Computed values

ZnY2GeN4 (I-42m) by hybrid DFT (HSE06) → lowest ω_opt(Γ) (< 0 if imaginary) 142.3 cm⁻¹
AgSeTeY (P2/m, monoclinic) by PET-MAD-S 1.6 (machine-learned potential) → lowest ω_opt(Γ) (< 0 if imaginary) -34.97 cm⁻¹
ordered SrMg0.5Hg1.5 (Cm, monoclinic) by MACE-MPA-0 (machine-learned potential) → lowest ω_opt(Γ) (< 0 if imaginary) 28.16 cm⁻¹
C4HClN2S2 (P2_1/c, monoclinic) by r2SCAN+D3(BJ) → lowest ω_opt(Γ) (< 0 if imaginary) 24.82 cm⁻¹